Compound  Case  Method  Remark  Free-surface segregation energy from its most stable form, off the lattice sites beside an empty Si site, in bulk NiSi2 (negative if bound) (solute on the NiSi2 fracture surface) [eV]
C in place of Si at the coincident-lattice interface between the Si-terminated (111) face of NiSi$_2$ and the Ti-terminated (111) face of TiN  one solute atom per 0.88 nm², matched at 7:12 surface cells, rotated by 10.9°, TiN strained by -2.8% and -2.8%  r2SCAN meta-GGA  not checked against measurements; an idealized interface, with no sites tried inside the TiN; the conductor would break within itself first  -0.24
C substituting for Si at the coincidence interface of Si-terminated NiSi2(111) with Ta-terminated WC-type TaN(0001)  one solute atom per 0.88 nm², matched at 7:12 surface cells, rotated by 10.9°, TaN strained by -1% and -1%  r2SCAN meta-GGA  not checked against measurements; an idealized interface, with no sites tried inside the TaN; the host has moments that may be an artifact; the conductor would break within itself first  -0.24